r²SCAN run on V7 W1 (No. 166) (remark: the magnetic order is undecided) finished: magnetization M = 0.00 μB per atom
r²SCAN run on C1 Ga3 N3 Si1 (No. 31) finished: E_form = -0.58 eV per atom
r2SCAN+rVV10 run on perovskite CsCaCl3, (310) face finished: E_surf = 0.42 J/m²
r²SCAN run on Rh1 Zr5 (No. 63), (110) face finished: E_surf = 1.77 J/m²
r²SCAN run on Ba1 Mg1 O6 Sr1 Te1 (No. 129) finished: shear elastic modulus = 85 GPa, Young's modulus E = 210 GPa
r²SCAN run on H5 Mg2 Ni2 (No. 123), (103) face, spin-restricted finished: E_surf = 0.78 J/m²
r²SCAN run on Cu7 Ni1 (No. 225) finished: magnetization M = 0.00 μB per atom
HSE run on Al4 P6 S18 (No. 5) finished: calculated band gap = 3.21 eV